PBEsol gives TiAuB (P-3m1) a K_0 of 181 GPa. HSE06 gives ordered Mg0.25Zn0.25Hg0.5S (I-42m, tetragonal) a theoretical lowest direct bandgap of 1.827 eV.